* Ga2O3 in the amorphous state, O atom (neighbours Ga at 1.83 Å (which has 3 O), Ga at 1.89 Å (3 O), Ga at 2.01 Å (6 O); 2.16 Å from the defect) at an O vacancy with one H 2.9 Å away (charge 0; as H on metal; the missing O was bonded to 3 Ga; the metals nearest to the vacant site are Ga at 1.4 Å, Ga at 1.8 Å, Ga at 2.6 Å, Ga at 3.4 Å and Ga at 3.5 Å): LAK on r²SCAN geometries (remark: not checked against measurements; a learned potential made the glass; this form is never the stable one in HSE06) isotropic ¹⁷O hyperfine coupling -45.8 MHz, principal ¹⁷O hyperfine value (smallest in size) -32.6 MHz, principal ¹⁷O hyperfine value (middle in size) -32.8 MHz, principal ¹⁷O hyperfine value (largest in size) -72.1 MHz
* InGaZnO4 in the amorphous state, O atom (neighbours Ga at 1.83 Å (which has 3 O), Ga at 1.92 Å (5 O), In at 2.17 Å (5 O); 2.92 Å from the defect) at an O vacancy holding one H (charge 0; as H on metal; the missing O was bonded to 1 Ga and 3 Zn; nearest metals Zn at 1.7 Å, Zn at 1.9 Å, Ga at 2.1 Å, Zn at 2.2 Å and In at 3.4 Å): DFT (r2SCAN) (remark: not checked against measurements; a learned potential made the glass; it may ionize in a larger cell; this form is never the stable one in HSE06) isotropic ¹⁷O hyperfine coupling -41.0 MHz, principal ¹⁷O hyperfine value (smallest in size) -34.8 MHz, principal ¹⁷O hyperfine value (middle in size) -35.1 MHz, principal ¹⁷O hyperfine value (largest in size) -53.1 MHz
* amorphous indium-zinc oxide (1:3 In:Zn), O atom (neighbours Zn at 1.98 Å (which has 4 O), Zn at 2.05 Å (4 O), In at 2.09 Å (4 O), In at 2.25 Å (6 O); 1.72 Å from the defect) at an O vacancy holding one H (charge 0; as H on metal; the missing O was bonded to 2 In and 2 Zn; nearest metals In at 2.0 Å, Zn at 2.1 Å, Zn at 2.3 Å, In at 2.6 Å and Zn at 2.7 Å): DFT (r2SCAN) (remark: not checked against measurements; a learned potential made the glass; it may ionize in a larger cell; this form is never the stable one in HSE06) isotropic ¹⁷O hyperfine coupling -60.7 MHz, principal ¹⁷O hyperfine value (smallest in size) -50.9 MHz, principal ¹⁷O hyperfine value (middle in size) -51.1 MHz, principal ¹⁷O hyperfine value (largest in size) -80.0 MHz
* amorphous indium gallium zinc oxide with an atomic ratio of In:Ga:Zn = 10:1:1, O atom (neighbours In at 2.16 Å (which has 4 O), In at 2.31 Å (6 O), In at 2.33 Å (5 O), In at 2.59 Å (5 O), In at 2.62 Å (5 O); 2.99 Å from the defect) at an O vacancy (charge +1; the missing O was bonded to 3 In; nearest metals In at 2.2 Å, In at 2.3 Å, In at 2.8 Å, Zn at 3.6 Å and In at 3.7 Å): HSE06 on r²SCAN geometries (remark: not checked against measurements; a learned potential made the glass; it may ionize in a larger cell; this form is never the stable one in HSE06) isotropic ¹⁷O hyperfine coupling -86.0 MHz, principal ¹⁷O hyperfine value (smallest in size) -69.0 MHz, principal ¹⁷O hyperfine value (middle in size) -71.0 MHz, principal ¹⁷O hyperfine value (largest in size) -120 MHz
* amorphous gallium-zinc oxide (1:1 Ga:Zn), O atom (neighbours Ga at 1.84 Å (which has 4 O), Ga at 1.85 Å (3 O), Ga at 1.89 Å (5 O); 3.17 Å from the defect) at an O vacancy holding one H (charge 0; as H on metal; the missing O was bonded to 2 Ga and 1 Zn; nearest metals Ga at 1.7 Å, Ga at 1.9 Å, Zn at 2.3 Å, Zn at 3.0 Å and Zn at 3.3 Å): LAK on r²SCAN geometries (remark: not checked against measurements; a learned potential made the glass; it may ionize in a larger cell; this form is never the stable one in HSE06) isotropic ¹⁷O hyperfine coupling -97.0 MHz, principal ¹⁷O hyperfine value (smallest in size) -88.0 MHz, principal ¹⁷O hyperfine value (middle in size) -89.0 MHz, principal ¹⁷O hyperfine value (largest in size) -113 MHz
* amorphous indium gallium zinc oxide with an atomic ratio of In:Ga:Zn = 1:1:4, O atom (neighbours Zn at 1.93 Å (which has 3 O), Zn at 2.04 Å (4 O), Zn at 2.06 Å (5 O), In at 2.09 Å (5 O); 2.81 Å from the defect) at an O vacancy with one H 2.3 Å away (charge 0; as H on metal; the missing O was bonded to 1 In and 3 Zn; the metals nearest to the vacant site are Zn at 1.7 Å, Zn at 1.8 Å, Zn at 1.8 Å, In at 2.3 Å and Ga at 3.6 Å): DFT (r2SCAN) (remark: not checked against measurements; a learned potential made the glass; it may ionize in a larger cell; this form is never the stable one in HSE06) isotropic ¹⁷O hyperfine coupling -40.8 MHz, principal ¹⁷O hyperfine value (smallest in size) -30.0 MHz, principal ¹⁷O hyperfine value (middle in size) -30.1 MHz, principal ¹⁷O hyperfine value (largest in size) -62.2 MHz
* amorphous indium-gallium oxide (1:2 In:Ga), O atom (neighbours Ga at 1.88 Å (which has 3 O), Ga at 1.96 Å (5 O), Ga at 2.13 Å (6 O), In at 2.30 Å (6 O); 3.51 Å from the defect) at an O vacancy holding one H (charge 0; as H on metal; the missing O was bonded to 1 In and 2 Ga; nearest metals Ga at 1.8 Å, Ga at 1.9 Å, In at 2.5 Å, In at 3.3 Å and Ga at 3.4 Å): HSE06 on r²SCAN geometries (remark: not checked against measurements; a learned potential made the glass; this form is never the stable one in HSE06) isotropic ¹⁷O hyperfine coupling -51.6 MHz, principal ¹⁷O hyperfine value (smallest in size) -41.9 MHz, principal ¹⁷O hyperfine value (middle in size) -42.3 MHz, principal ¹⁷O hyperfine value (largest in size) -70.7 MHz
* amorphous In-Zn oxide (In:Zn = 1:2), O atom (neighbours Zn at 2.05 Å (which has 5 O), In at 2.18 Å (5 O), In at 2.25 Å (6 O), In at 2.31 Å (5 O); 3.13 Å from the defect) at an O vacancy with one H 2.0 Å away (charge 0; as H on metal; the missing O was bonded to 2 In and 2 Zn; the metals nearest to the vacant site are Zn at 1.9 Å, In at 2.0 Å, In at 2.2 Å, Zn at 3.0 Å and Zn at 3.3 Å): DFT (r2SCAN) (remark: not checked against measurements; a learned potential made the glass; it may ionize in a larger cell; this form is never the stable one in HSE06) isotropic ¹⁷O hyperfine coupling -37.0 MHz, principal ¹⁷O hyperfine value (smallest in size) -29.4 MHz, principal ¹⁷O hyperfine value (middle in size) -29.5 MHz, principal ¹⁷O hyperfine value (largest in size) -52.2 MHz
* amorphous In-Zn oxide (In:Zn = 1:1), O atom (neighbours Zn at 1.94 Å (which has 3 O), Zn at 2.01 Å (4 O), In at 2.11 Å (5 O), In at 2.19 Å (6 O); 2.62 Å from the defect) at an O vacancy with one H 2.7 Å away (charge 0; as H on metal; the missing O was bonded to 2 In and 1 Zn; the metals nearest to the vacant site are In at 1.7 Å, Zn at 2.1 Å, In at 2.2 Å, In at 3.1 Å and Zn at 3.7 Å): DFT (r2SCAN) (remark: not checked against measurements; a learned potential made the glass; this form is never the stable one in HSE06) isotropic ¹⁷O hyperfine coupling -29.7 MHz, principal ¹⁷O hyperfine value (smallest in size) -21.9 MHz, principal ¹⁷O hyperfine value (middle in size) -22.2 MHz, principal ¹⁷O hyperfine value (largest in size) -44.8 MHz